First-principles data

Fm-3m PbF2(111) on C2/m As2Te3(001) by r2SCAN+rVV10 -> work of separation 0.296 J m-2, shortest film–substrate distance 2.91 Å, interfacial dipole energy 0.180 eV
tetragonal CuGaS2(101) with a rhombohedral NaN3(11-20) overlayer by r2SCAN+rVV10 -> work of separation 0.874 J m-2, shortest film–substrate distance 2.02 Å, interfacial dipole energy -1.88 eV
cubic Al(111) with a hexagonal Ti5Si3(0001) overlayer by r2SCAN+rVV10 -> work of separation 2.96 J m-2, shortest film–substrate distance 2.52 Å, junction contact potential -0.874 eV
Fd-3m ZnGa2O4(100) on Pm-3m KTaO3(100) by r2SCAN+rVV10 -> work of separation 2.24 J m-2, shortest film–substrate distance 1.90 Å, interfacial dipole energy 3.25 eV
tetragonal LaOF(001) with a tetragonal SnF4(001) overlayer by r2SCAN+rVV10 -> work of separation 0.839 J m-2, shortest film–substrate distance 2.72 Å, interfacial dipole energy 0.184 eV
tetragonal AlInAs2(100) [zincblende (110)] with a cubic K3AuO(110) overlayer by r2SCAN+rVV10 -> work of separation 0.317 J m-2, shortest film–substrate distance 3.27 Å, interfacial dipole energy -2.54 eV
Pm-3m SrTiO3(100) on P4/nmm NaMgAs(001) by r2SCAN+rVV10 -> work of separation 0.786 J m-2, shortest film–substrate distance 2.32 Å, interfacial dipole energy 0.769 eV
rhombohedral Sr3V2O8(01-12) with an orthorhombic PtGe2(010) overlayer by r2SCAN+rVV10 (remark: this method failed a lab check: work of separation) -> work of separation 0.842 J m-2
Cmcm CaAg(010) on P63/mcm Zr5Al3C(10-11) by r2SCAN+rVV10 -> work of separation 1.87 J m-2, shortest film–substrate distance 2.50 Å, junction contact potential -0.696 eV
P63/mcm Ti5Si3(0001) on P41212 TeO2(110) by r2SCAN+rVV10 (remark: this method failed a lab check: work of separation) -> work of separation 5.28 J m-2
orthorhombic ScAlN2(010) [wurtzite (10-10)] with a monoclinic HgCdO2(100) overlayer by r2SCAN+rVV10 -> work of separation 1.86 J m-2, shortest film–substrate distance 2.09 Å, interfacial dipole energy 0.933 eV
tetragonal Cr5B3(112) with a tetragonal TaO2(100) overlayer by r2SCAN+rVV10 -> work of separation 3.02 J m-2, shortest film–substrate distance 1.89 Å, junction contact potential -0.643 eV